1. zinc blende aluminum monophosphide: r2SCANh magnetic moment per atom 0.00 μB per atom
2. LiPd2B2 (I4/mmm): r2SCAN magnetic moment per atom 0.00 μB per atom
3. CuInMg (Pnma): r2SCAN magnetic moment per atom 0.00 μB per atom
4. Os9Rh2Ta5W4 (I4/m): PBE magnetic moment per atom 0.00 μB per atom